First-principles data

Calculations on a 5-layer stack of WS2 in AbA BcB CbC BcB CaC stacking (sites lettered from the bottom, anions in capitals) with r2SCAN+rVV10 (remark: not checked against measurements) yield a binding energy per pair of adjacent layers of 22.52 meV/Å², a potential step ΔV (upper minus lower vacuum) of -108.9 mV and an out-of-plane dipole moment per unit area P_2D (positive upward) of -0.964 pC/m.

Calculations on a 5-layer stack of MoS2 in AbA BcB CbC BaB AcA stacking (sites lettered from the bottom, anions in capitals) with r2SCAN+rVV10 (remark: not checked against measurements) yield a binding energy per pair of adjacent layers of 22.19 meV/Å², a potential step ΔV (upper minus lower vacuum) of -167.9 mV and an out-of-plane dipole moment per unit area P_2D (positive upward) of -1.487 pC/m.